Q: What does r²SCAN give for PbTaZr₂LuC₃ (No. 186)?
A: The B_0 is 159 GPa.

Q: What does r²SCAN give for GaCsTe₂ (No. 15)?
A: The B_0 is 11 GPa.